Relaxed structures from a DFT study of interstitial Al in GeSi3 (P-4m2)

They can include metastable forms and reference structures, such as a clean host or a free molecule. Learned potentials proposed many of the starting structures, and made any amorphous part.

A periodic cell (AlGe12Si36, charge +3), relaxed in r2SCAN with forces of up to 0.11 eV/Å left:
49
Lattice="-3.8855 -7.7711 -5.4926 3.8855 -7.7711 5.4926 -7.7711 3.8855 5.4926" pbc="T T T"
Al -3.895 -7.763 -2.74
Si -5.851 -5.81 -2.748
Si -1.976 -11.669 -1.41
Si -5.805 -3.871 -1.406
Si -1.974 -3.875 -1.415
Si -5.941 -7.77 -1.326
Si -1.842 -7.773 -1.326
Ge -7.755 -3.889 -0.023
Ge -3.885 -3.872 0.013
Ge -3.892 -7.778 0.063
Si -0.003 -13.502 1.32
Si -0.006 -2.029 1.329
Si -3.885 -9.754 1.414
Si 0.005 -9.717 1.441
Si -7.759 -5.793 1.402
Si -3.888 -5.8 1.403
Si -0.005 -5.83 1.436
Si -7.748 -1.96 1.366
Si -3.898 -1.92 1.378
Si -5.828 -9.715 2.748
Si -9.702 -5.837 2.748
Si -5.83 -1.951 2.741
Si -9.685 -1.94 2.732
Si -1.947 -9.704 2.752
Si -5.829 -5.843 2.751
Si -1.954 -5.837 2.753
Si -1.97 -1.958 2.756
Si -5.821 0.007 4.042
Si -5.791 -11.658 4.069
Si -5.789 -7.782 4.072
Si -1.957 -7.773 4.089
Si 1.907 -7.772 4.083
Si -5.791 -3.892 4.059
Si -1.927 -3.905 4.1
Ge -7.761 -7.662 5.409
Ge -7.77 -0.103 5.419
Ge -3.883 -7.772 5.505
Ge -0.018 -7.768 5.48
Ge -3.873 -3.893 5.487
Ge 0.001 -3.901 5.51
Ge -7.647 -3.891 5.561
Ge -4.008 -0.006 5.59
Si -0.016 -5.851 6.881
Si -3.879 -5.828 6.88
Si -3.876 -1.982 6.905
Si -5.802 -5.821 8.237
Si -1.949 -5.817 8.228
Si -5.815 -1.945 8.237
Ge -3.882 -3.878 10.927

A periodic cell (AlGe12Si36, charge +1), relaxed in r2SCAN with forces of up to 0.12 eV/Å left:
49
Lattice="-3.8855 -7.7711 -5.4926 3.8855 -7.7711 5.4926 -7.7711 3.8855 5.4926" pbc="T T T"
Si -1.942 -9.729 -2.724
Si -5.917 -5.862 -2.656
Si -1.961 -5.855 -2.691
Si -1.96 -11.681 -1.411
Si -5.839 -7.82 -1.363
Si -1.942 -7.799 -1.376
Si -5.817 -3.883 -1.403
Si -1.932 -3.891 -1.392
Ge -0.031 -11.64 0.017
Ge -3.888 -7.785 0.016
Ge 0.006 -7.784 0.013
Ge -7.745 -3.935 0.02
Ge -3.872 -3.893 -0.001
Ge 0.006 -3.916 0.019
Ge -0.021 -0.078 0.008
Ge -7.762 -7.795 0.054
Si -3.893 -9.732 1.397
Si 0.005 -9.711 1.425
Si -7.768 -5.853 1.435
Si 0 -5.853 1.407
Si -3.849 -5.833 1.378
Si -3.875 -1.962 1.408
Si 0 -1.993 1.428
Si -0.098 -13.627 1.477
Si -7.71 -1.963 1.481
Si -1.954 -9.729 2.743
Si -5.789 -5.732 2.701
Si -5.827 -9.726 2.755
Si -1.935 -5.843 2.753
Si 1.936 -5.848 2.758
Si -5.758 -1.957 2.824
Si -1.949 -1.964 2.768
Si -5.816 -11.778 4.012
Si -5.829 -7.689 4.023
Si -1.925 -7.791 4.073
Si 1.936 -7.797 4.072
Si -5.811 -3.893 4.121
Si -1.941 -3.908 4.094
Si -5.809 -0.029 4.13
Al -5.848 -9.742 5.488
Ge -3.854 -7.754 5.495
Ge 0.009 -7.804 5.491
Ge -3.863 -3.909 5.516
Ge -0.006 -3.903 5.504
Si 0.011 -5.861 6.87
Si -3.888 -5.846 6.893
Si -3.894 -1.97 6.92
Si -1.927 -5.967 8.188
Si -5.814 -5.853 8.245
